First-principles data

[r2SCAN meta-GGA] tetragonal RhFe₄Ti₅(110) surface (P4/mmm), 4.2 Å film (remark: doubtful): work function = 4.17 eV
[r2SCAN+D3(BJ)-ATM] SnSb₃Te₆, freestanding sheet: work function = 4.92 eV
[HSE06 hybrid DFT] hexagonal aluminium diboride(10-11) surface (P6/mmm), 18.3 Å film (remark: doubtful): work function = 4.33 eV
[DFT (PBEsol)] tetragonal PdRhLaSbAs(100) surface (P4/nmm), 17.9 Å film: work function = 4.17 eV
[optB88-vdW] orthorhombic Ga₂Co₃Ge₂(100) surface (Immm), 3.9 Å film: work function = 4.90 eV
[r2SCAN+SOC] rhombohedral InY₂P(11-20) surface (R-3m), 3.9 Å film: work function = 3.28 eV
[r2SCAN+rVV10] CuZnTe2 (P3m1), (11-20) surface, 8.3 Å film: work function = 5.45 eV
[r2SCAN+D3(BJ)] orthorhombic CoNbTe₂ (Cmce), freestanding sheet, 1 layer: work function = 4.53 eV
[HSE06 hybrid DFT] orthorhombic GaNiV₄(100) surface (Cmmm), 3.9 Å film: work function = 4.30 eV
[HSE06 hybrid DFT] Zr4NbC4 (I4/m), (001) surface, 9.3 Å film: work function = 3.36 eV
[HSE06 hybrid DFT] tetragonal NiNbSi(100) surface (P4/nmm), 7.1 Å film: work function = 4.31 eV
[optB88-vdW] orthorhombic Al₃Au₂RhZrHf₂(010) surface (Amm2), 11.6 Å film: work function = 4.00 eV
[DFT (PBEsol)] tetragonal AlRh₂Mg₂(100) surface (P4/mbm), 9.4 Å film: work function = 3.80 eV
[HSE06 hybrid DFT] BiAgMg, slab model of the (110) surface, about 12 Å thick, with Hg for the outermost Ag: work function = 4.25 eV
[DFT (PBEsol)] tetragonal GaNi₃Pt₄(100) surface (I4/mmm), 9.6 Å film: work function = 5.29 eV
[r2SCAN meta-GGA] tetragonal Mo₂V(001) surface (I4/mmm), 4.6 Å film: work function = 3.92 eV